First-principles data

DFT-r2SCAN run on cubic TaC (tantalum carbide) (Fm-3m, no. 225), shear plane (001), shear direction [110], remaining stresses zero (remark: not checked against measurements; approximate; only a few wavevectors were tested) finished: ideal strength (true stress, limited by phonon instability) = 33.0 GPa, shear strain (engineering) at the first loss of stability = 19.3 %
DFT-r2SCAN run on tetragonal TaAl3 (tantalum trialuminide) (I4/mmm, no. 139), D022, uniaxial [100] tension under a fixed hydrostatic tension of 2 GPa, all other stress components relaxed, stress and strain taken as increments from the hydrostatic state (remark: not checked against measurements; approximate; only a few wavevectors were tested) finished: ideal strength (true stress, limited by phonon instability) = 22.1 GPa, nominal tensile strain at the onset of instability = 13.5 %
DFT-r2SCAN run on cubic Al3Sc (scandium trialuminide) (Pm-3m, no. 221), L12 phase, uniaxially compressed along [111] with the remaining stresses relaxed to zero (remark: not checked against measurements; approximate; only a few wavevectors were tested) finished: ideal strength (true stress, limited by phonon instability) = 35.8 GPa, compressive strain (L_0 − L)/L_0 at the first loss of stability = 13.9 %
DFT-r2SCAN run on cubic AlAs (aluminum arsenide) (F-43m, no. 216), stretched along [100] with all other stress components relaxed to a constant 8 GPa hydrostatic pressure, stress and strain in excess of their hydrostatic values (remark: not checked against measurements; approximate; only a few wavevectors were tested) finished: critical true stress σ_c (elastic instability occurs first) = 23.7 GPa, nominal tensile strain at the onset of instability = 20.8 %